DFT results

formula	symmetry	system	method	remark	surface energy σ [J/m²]
ZnGa5TiN7	P1	(1-11) facet	DFT-r2SCAN	-	2.07
Sc2NiAs	Cmcm	(010) facet, treated as non-magnetic	DFT-r2SCAN	-	0.66
Bi2MgS4	C2/m	(001) facet	DFT-r2SCAN	-	0.14
HfO2	Pa-3	(201) facet	DFT-r2SCAN	perhaps lowered by a distortion	1.28
Ba4CuZn3Si19	R3c	(02-21) facet	DFT-r2SCAN	-	0.87
CuZnSi3N5	P2_1	(100) facet	DFT-r2SCAN	-	1.73
LaMn3Ti4O12	Im-3	(111) facet	DFT-r2SCAN	perhaps lowered by a distortion	1.55
Ti8Os4Ir8Ge3Si5	R3m	(0001) facet	DFT-r2SCAN	may be polar	2.17